## Ir2 La1 Ta1 Zr1 (I-4m2)
DFT-r2SCAN results
average Bader volume of La: 22.5 Å3
average Bader volume of Zr: 14.2 Å3
average Bader volume of Ta: 16.9 Å3
average Bader volume of Ir: 28.0 Å3

## B2 W3 (P4/mbm)
DFT-r2SCAN results
average Bader volume of W: 13.2 Å3
average Bader volume of B: 8.9 Å3

## Mg1 Pd2 (C2/m)
DFT-r2SCAN results
average Bader volume of Mg: 5.5 Å3
average Bader volume of Pd: 20.3 Å3

## Sr3Pd4Si2 (C2/m)
DFT-r2SCAN results
average Bader volume of Sr: 19.9 Å3
average Bader volume of Pd: 24.6 Å3
average Bader volume of Si: 21.8 Å3

## Fe1 O6 Se2 (P2_1/c)
r2SCAN+U results
average Bader volume of Fe: 6.9 Å3
average Bader volume of Se: 15.9 Å3
average Bader volume of O: 15.5 Å3

## Mo4 Nb2 V5 (P-1)
DFT-r2SCAN results
average Bader volume of Nb: 16.4 Å3
average Bader volume of V: 12.4 Å3
average Bader volume of Mo: 17.4 Å3

## C5H10ClN3 (P2_1/c)
r2SCAN+rVV10 results
average Bader volume of C: 9.0 Å3
average Bader volume of H: 4.9 Å3
average Bader volume of N: 14.6 Å3
average Bader volume of Cl: 35.1 Å3

## Co1 Mn4 Pt15 (P4/mmm)
DFT-r2SCAN results
average Bader volume of Mn: 9.5 Å3
average Bader volume of Co: 9.8 Å3
average Bader volume of Pt: 16.6 Å3